Calculated properties

formula, symmetry, case, functional, result
CuRuO4, P21/c, -, r2SCAN+U, minimum Ru–O interatomic distance 1.83 Å; minimum Cu–O interatomic distance 1.87 Å
Co7Ru, Fm-3m, 99Ru Mössbauer spectrum, r²SCAN, Ru IS vs. Ru metal 0.03 mm/s; quadrupole coupling eQV_zz at the Ru site 0.00 mm/s
LiBa4Pa3S12, Im-3m, -, r2SCAN+rVV10, electron density-of-states effective mass 16 mₑ; effective density of states for electrons at T = 300 K 1.5e+21 cm⁻³; E_CB2 − E_CB1 0.00 eV; mh* 0.85 mₑ; effective hole mass for density of states calculations 2.8 mₑ; NV (300 K) 1.1e+20 cm⁻³
Hf2Rh3Al9, C2/c, -, r²SCAN, 5d-projected electron count per Hf site in the occupied bands 3.2; band center ε_5d − EF of occupied Hf states -2.71 eV; 4d-projected electron count per Rh site in the occupied bands 8.5; band center ε_4d − EF of occupied Rh states -3.78 eV; 3p-projected electron count per Al site in the occupied bands 2.2; band center ε_3p − EF of occupied Al states -4.24 eV
Y3Pt2AgIn3, P-62m, -, r²SCAN, unsigned quadrupole coupling constant (QCC) of In 193 MHz; frequency of the uppermost In NQR line 31.7 MHz
Li2Pb2CuB4O10, C2/c, -, r2SCAN shifted to the HSE06 gap, threshold energy for direct absorption of 1 per micrometer 4.23 eV; calculated optical absorption onset relative to Eg 0.03 eV; threshold energy for direct absorption of 10 per micrometer 5.36 eV; direct absorption coefficient at 589 nm 0.00 per μm; ideal solar cell efficiency for a 0.5 μm thick absorber with direct absorption only 0.0 %
Rb2LaPrO4, P2/m, -, r²SCAN, effective mass of electrons 0.69 mₑ
Ca2Ni6As5, I4/mmm, -, r²SCAN, C11 195 GPa; C12 56.9 GPa; C13 73.4 GPa; C33 148 GPa; C44 49.9 GPa; C66 25.5 GPa
Sr8As5P, I-4, -, r2SCAN+rVV10, D(EF) 0.88 per eV per atom
Ba2NiPdIn4, Amm2, -, r²SCAN, incompressibility 46 GPa
PaOTeBr, R3m, -, r2SCAN+rVV10, valence-band hole effective mass within the ab plane 1.0 mₑ; hole effective mass along c 6.6 mₑ
Sc3NiIn5, P-62m, -, r²SCAN, volume 21.2 Å³/atom